DFT results

r2SCAN+SOC gives Al2BiSb (space group No. 122) (remark: The undoped crystal's own electrons and holes change the coefficient by 10 μV/K or more up to 10¹⁸ per cm³ at 900 K, and the second set's often at heavier doping and lower temperature too. Those values hang on the gap, and on giving electrons and holes the same relaxation time. r2SCAN usually makes a gap too narrow. HSE06 gives these bands a gap of 0.86 eV) an undoped Seebeck coefficient at 600 K in the density-of-states scattering model of -575 uV/K and an undoped Seebeck coefficient at 900 K in the density-of-states scattering model of -315 uV/K.
r2SCAN+SOC predicts that Ru2As3P (space group Pm) (remark: The undoped crystal's own electrons and holes change the coefficient by 10 μV/K or more up to 10¹⁸ per cm³ at 600 K and up to 10²⁰ at 900 K, and the second set's often at heavier doping and lower temperature too. Those values hang on the gap, and on giving electrons and holes the same relaxation time. r2SCAN usually makes a gap too narrow. HSE06 gives these bands a gap of 0.84 eV) has an undoped Seebeck coefficient at 300 K in the density-of-states scattering model of 651 uV/K, an undoped Seebeck coefficient at 600 K in the density-of-states scattering model of 228 uV/K and an undoped Seebeck coefficient at 900 K in the density-of-states scattering model of 45 uV/K.
r2SCAN+SOC gives ErAgSi (space group No. 189) (remark: The undoped crystal's own electrons and holes change the coefficient by 10 μV/K or more up to 10²¹ per cm³ at 300 K, up to 10²¹ at 600 K and up to 10²¹ at 900 K, and the second set's often at heavier doping and lower temperature too. Those values, of which some even have their sign reversed, hang on the overlap, and on giving electrons and holes the same relaxation time. r2SCAN can close a real gap. In the DFT code and without spin-orbit coupling, HSE06 gives these bands no gap) an undoped Seebeck coefficient at 300 K in the density-of-states scattering model of -25 uV/K, an undoped Seebeck coefficient at 600 K in the density-of-states scattering model of -34 uV/K and an undoped Seebeck coefficient at 900 K in the density-of-states scattering model of -33 uV/K.
HSE06+SOC predicts that AgHg2BSe4 (space group I-4) has an undoped Seebeck coefficient at 300 K in the density-of-states scattering model of -972 uV/K, an undoped Seebeck coefficient at 600 K in the density-of-states scattering model of -503 uV/K and an undoped Seebeck coefficient at 900 K in the density-of-states scattering model of -321 uV/K.
r2SCAN+SOC gives W2NiB2 (space group No. 71) (remark: The undoped crystal's own electrons and holes change the coefficient by 10 μV/K or more up to 10²¹ per cm³ at 300 K, up to 10²¹ at 600 K and up to 10²¹ at 900 K, and the second set's often at heavier doping and lower temperature too. Those values hang on the overlap, and on giving electrons and holes the same relaxation time. r2SCAN can close a real gap. HSE06 gives these bands no gap) an undoped Seebeck coefficient at 300 K in the density-of-states scattering model of -8 uV/K, an undoped Seebeck coefficient at 600 K in the density-of-states scattering model of -3 uV/K and an undoped Seebeck coefficient at 900 K in the density-of-states scattering model of 1 uV/K.
r2SCAN+SOC gives BiP5 (space group No. 11) (remark: The undoped crystal's own electrons and holes change the coefficient by 10 μV/K or more up to 10²⁰ per cm³ at 300 K, up to 10²⁰ at 600 K and up to 10²⁰ at 900 K, and the second set's often at heavier doping and lower temperature too. Those values, of which some even have their sign reversed, hang on the overlap, and on giving electrons and holes the same relaxation time. r2SCAN can close a real gap. HSE06 gives these bands no gap) an undoped Seebeck coefficient at 300 K in the density-of-states scattering model of 10 uV/K, an undoped Seebeck coefficient at 600 K in the density-of-states scattering model of 33 uV/K and an undoped Seebeck coefficient at 900 K in the density-of-states scattering model of 47 uV/K.
r2SCAN+SOC predicts that Ag2CdGeS4 (space group Pmn21) (remark: The undoped crystal's own electrons and holes change the coefficient by 10 μV/K or more up to 10¹⁸ per cm³ at 900 K, and the second set's often at heavier doping and lower temperature too. Those values hang on the gap, and on giving electrons and holes the same relaxation time. r2SCAN usually makes a gap too narrow. HSE06 gives these bands a gap of 1.75 eV) has an undoped Seebeck coefficient at 600 K in the density-of-states scattering model of -891 uV/K and an undoped Seebeck coefficient at 900 K in the density-of-states scattering model of -586 uV/K.
HSE06+SOC gives YMgCuP2 (space group No. 156) an undoped Seebeck coefficient at 600 K in the density-of-states scattering model of 447 uV/K and an undoped Seebeck coefficient at 900 K in the density-of-states scattering model of 314 uV/K.
r2SCAN+SOC predicts that Ag2Te2O7 (space group No. 74) (remark: The undoped crystal's own electrons and holes change the coefficient by 10 μV/K or more up to 10²¹ per cm³ at 300 K, up to 10²¹ at 600 K and up to 10²¹ at 900 K, and the second set's often at heavier doping and lower temperature too. Those values, of which some even have their sign reversed, hang on the overlap, and on giving electrons and holes the same relaxation time. r2SCAN can close a real gap. HSE06 gives these bands a gap of 0.65 eV; The holes are so heavy that they may hop rather than move in bands, which the calculation assumes) has an undoped Seebeck coefficient at 300 K in the density-of-states scattering model of -124 uV/K, an undoped Seebeck coefficient at 600 K in the density-of-states scattering model of -107 uV/K and an undoped Seebeck coefficient at 900 K in the density-of-states scattering model of -97 uV/K.
r2SCAN+SOC predicts that CdGaSbTe (space group No. 160) (remark: The undoped crystal's own electrons and holes change the coefficient by 10 μV/K or more up to 10¹⁸ per cm³ at 300 K, up to 10¹⁹ at 600 K and up to 10¹⁹ at 900 K, and the second set's often at heavier doping and lower temperature too. Those values, of which some even have their sign reversed, hang on the gap, and on giving electrons and holes the same relaxation time. r2SCAN usually makes a gap too narrow. HSE06 gives these bands a gap of 0.41 eV) has an undoped Seebeck coefficient at 300 K in the density-of-states scattering model of -192 uV/K, an undoped Seebeck coefficient at 600 K in the density-of-states scattering model of -101 uV/K and an undoped Seebeck coefficient at 900 K in the density-of-states scattering model of -74 uV/K.
HSE06+SOC gives SrAu2SnS4 (space group No. 23) an undoped Seebeck coefficient at 900 K in the density-of-states scattering model of -344 uV/K.
r2SCAN+SOC gives RbAuI3 (space group C2/m) (remark: The undoped crystal's own electrons and holes change the coefficient by 10 μV/K or more up to 10¹⁹ per cm³ at 600 K and up to 10²⁰ at 900 K, and the second set's often at heavier doping and lower temperature too. Those values, of which some even have their sign reversed, hang on the gap, and on giving electrons and holes the same relaxation time. r2SCAN usually makes a gap too narrow. HSE06 gives these bands a gap of 0.79 eV) an undoped Seebeck coefficient at 300 K in the density-of-states scattering model of -417 uV/K, an undoped Seebeck coefficient at 600 K in the density-of-states scattering model of -385 uV/K and an undoped Seebeck coefficient at 900 K in the density-of-states scattering model of -298 uV/K.